Simulation summary

Mg8Sn8Sb15Se (space group #5) by HSEsol → calculated band gap Eg 0.00 eV
silver hafnium telluride (Ag2HfTe3) (space group #12) by r²SCAN+rVV10 → calculated band gap Eg 0.71 eV
TaBe12 intermetallic (space group #139), (110) surface by r²SCAN → surface energy σ 2.52 J m-2
LiBiSiO4 (space group #62) by DD-r²SCANH with spin-orbit coupling → calculated band gap Eg 5.11 eV
Bi8CrSb3S16Br4 (space group #12) by r²SCAN+rVV10 → ΔEf -0.51 eV per atom
titanium nitride (Ti3N) (space group #167), (01-12) surface by r²SCAN → WF 3.88 eV
cobalt aluminum silicide (Co4Al3Si) (space group #123) by r²SCAN → ΔEf -0.52 eV per atom
Bi3SbTe6 (space group P21/m) by r²SCAN+D4 → density 6.99 g/cm³, ΔE vs. competing phases 40 meV/atom
barium manganate(V) (space group #166) by r²SCAN → magnetization M 0.00 μB per atom
strontium thiocyanate (space group #15), (201) surface by r²SCAN → surface energy σ 0.26 J m-2
manganese zirconium oxide (MnZr15O32) (space group #1) by PBE0 → calculated band gap Eg 3.74 eV
Cu11Ga3 intermetallic (space group #38) by r²SCAN → density 8.97 g/cm³, ΔE vs. competing phases 0 meV/atom, E_coh per atom 3.76 eV per atom, N(EF) 0.30 per eV per atom
TaMo4 intermetallic (space group #139) by r²SCAN → magnetization M 0.00 μB per atom
Ag2MgGeO4 (space group I-4) by HSE06 (remark: or more) → smallest HSE06 direct gap between the first and second conduction bands near the band edge 3 eV
scandium copper silicide (Sc2CuSi2) (space group #127) by r²SCAN → magnetization M 0.00 μB per atom
Zr3Cd3O (space group Fd-3m), compare: mixture by PBEsol against the same mixture relaxed again → PBEsol energy relative to the mixture of competing phases 33 meV/atom
titanium tantalum selenide (TiTaSe) (space group #129) by vdW-DF-cx → density 9.37 g/cm³, ΔE vs. competing phases 344 meV/atom, N(EF) 0.96 per eV per atom
magnesium rhodium antimonide (MgRh2Sb) (space group #225), (221) surface by r²SCAN → WF 4.01 eV
Ti2V2C3 (space group R-3m) by r²SCAN → ΔEf -0.80 eV per atom
thorium tantalum nitride (ThTaN3) (space group #62), (121) surface by r²SCAN+rVV10 → surface energy σ 1.84 J m-2
LiGeTe2 (space group P-1), (001) surface by r²SCAN (remark: on (001), C next to Ge, H to Te) → r2SCAN dissociative adsorption energy of CH4 (adjacent fragments) -0.13 eV
rock-salt NbC (space group Fm-3m), no spin by r²SCAN → density 7.74 g/cm³, E_coh per atom 7.66 eV per atom, N(EF) 0.35 per eV per atom [observed: NbC (Fm-3m): density 7780 kg/m³ (298 K); NbC (NaCl-type, Fm-3m): cohesive energy 8.145 eV per atom]
LiCu7Sb8F48 (space group #225) by r²SCAN → modulus of rigidity 16 GPa, elastic modulus (E) 44 GPa
ordered Cd0.25Zn0.75S (space group #121) by r²SCAN+rVV10 → cell volume per atom 20.6 Å³/atom
lanthanum tantalum oxynitride (space group #69) by r²SCAN → magnetization M 0.00 μB per atom
lanthanum tin oxide (La6SnO12) (space group #2) by r²SCAN → elongation of the crystal's equilibrium form 1.15, equilibrium morphology flatness 1.16, proportion of the equilibrium particle surface occupied by the dominant facet type 20 %, weighted surface energy of the Wulff shape 0.672 J m-2, formation energy ΔEf for a 5 nm crystallite -3.067 eV per atom
calcium cobalt nitride (CaCoN) (space group #131) by r²SCAN → cell volume per atom 14.9 Å³/atom
calcium metagermanate (space group #88) by HSE06 → calculated minimum vertical gap between the valence and conduction bands 4.65 eV, calculated band gap in the presence of spin-orbit coupling 4.58 eV
La3Al2Sn2 intermetallic (space group #71) by r²SCAN → cell volume per atom 29.2 Å³/atom
Sb3Te (space group #63), (001) surface by r²SCAN+rVV10 → WF 4.20 eV
platinum sesquisulfide (space group #166) by r²SCAN+D4 → magnetization M 0.00 μB per atom
aluminum silicide (Al5Si) (space group #65) by r²SCAN → magnetization M 0.00 μB per atom